First-principles data

Within optB86b-vdW on r2SCAN geometries, Fe migration by the interstitial mechanism in TaN in P-6m2 (remark: not checked against measurements; a lower path may be missing) is found to have an Em in the (001) plane of 3.88 eV, an upper limit on the migration energy for diffusion in all three dimensions of 4.06 eV and a formation energy of the highest transition state for Fe migration, referenced to bulk Fe of 10.62 eV. Within HSE06, a Ti atom occupying a Bi lattice site in BiSbTe3 in P2/m, No. 10 (ordered alloy, chemical potentials referenced to the elemental phases) (remark: an unsure finite-size correction; a hybrid suits this metal reservoir poorly; not checked against measurements) is found to have an E_form (EF at midgap) of -1.52 eV, a thermodynamically stable charge state at EF = E_VBM + Eg/2 of 0.00 e, a defect formation energy at the valence band maximum (q = +1) of -1.59 eV, a defect formation energy at the valence band maximum (q = 0) of -1.52 eV and a defect formation energy at the valence band maximum (q = -1) of -0.90 eV. Within r2SCAN-D4/SMD//B3LYP-D4, the OH⁻-induced splitting of the Si–N bond of the water-solvated silicon nitride cluster SiF3-NHSiH3 (6 extra explicit H2O, [etchant] = 1 M, second alternative to the lowest path found, associative) (remark: this method missed its lab check; ωB97M-V's Si-N barriers are far below those from measured etch rates) is found to have a ΔG‡ at 25 °C (maximum rise in G from the reactants or any prior minimum) of 55.7 kJ mol⁻¹. Within HSE06, Ta on Zr's site next to a vacancy of O in monoclinic ZrO2 in P21/c (charge 0, spin 1/2, on the O site with 4 Zr at a mean 2.21 Å, about C1 symmetry, nucleus: Zr with 7 O at 2.05 to 2.27 Å, 3.42 Å from the atom with the most spin) is found to have a Voronoi spin population of the atom of 0.008 electrons, a s-projected spin magnetization within the atom's PAW sphere of 0.002 electrons and a d-orbital spin population in the atom's PAW sphere of 0.006 electrons. Within PBEsol on HSE06 geometries, F on O's site next to N on O's site in Si2N2O in Cmc21 (charge +1, spin 1/2, about Cs symmetry, nucleus: Si with 3 N at 1.68 Å and 1 F at 1.78 Å, 3.17 Å from the atom with the most spin, mean of 2 alike) (remark: the isotropic part lacks core polarization) is found to have an A_iso(²⁹Si) of 2.02 MHz and a b(²⁹Si) (A∥ = a + 2b) of -0.34 MHz. Within PBEsol, the band of the antisymmetric Hf-N stretch of N bonded to two C and Hf (mixed with the rock of CH3 bonded to N; symmetric N-C stretch of CH3 bonded to N; one mode per cell) at the reacting site after the step Ge-O-H* + Hf(NMe2)4 → Ge-O-Hf(NMe2)3* + HNMe2 (earlier: GeCl4 binds at O-H and loses Cl as HCl, then H2O replaces the grafted group's Cl with OH, releasing HCl (three times)) on α-cristobalite SiO2(101) with 4.9 single silanols per nm² (1.6 nm² cell) (remark: the product may have lower forms) is found to have an average bond length for the stretching mode of 2.022 Å. Within r2SCAN, P at a vacancy trap on the Si sublattice of ZrSi2 in Cmcm, No. 63 (most stable of the nonequivalent Si vacancy sites, P with 2 Si and 6 Zr neighbors) is found to have a P LVM energy (lowest of 3 modes, fixed host) of 30 meV, a P vibrational energy ħω (middle of three modes, frozen host lattice) of 35 meV and a ħω_max of the three P modes (fixed host) of 39 meV. H in an interstitial position next to a Ta atom occupying a Hf lattice site in o-HfO2 in Pca21, No. 29 (q = -3, S = 1/2, approximately C1 symmetry) was studied in DD-PBE0 on HSE06 geometries (remark: the electron may be partly the host's own), where its total spin population on the H atoms equals 0.07 electrons, its total spin population on the Hf atoms equals 0.06 electrons, its total spin population on the O atoms equals 0.23 electrons and its total spin population on the Ta atoms equals 0.65 electrons.